Computed values

Cl-covered monoclinic HfO$_{2}$($\bar{1}$11), 9.2 Cl atoms/nm², reaction Hf* + 4 Cl* + HCOOH(g) → Hf vacancy + HfCl3(HCOO)(g) + HCl(g) at a top Hf atom (originally bonded to 4 O and 3 Cl), 1.31 nm² cell | r²SCAN+rVV10 (remark: this method missed its lab check on which materials etch; includes the strain of a crowded layer; may include a rearrangement of the surface) | overall reaction energy per atom removed: 1.61 eV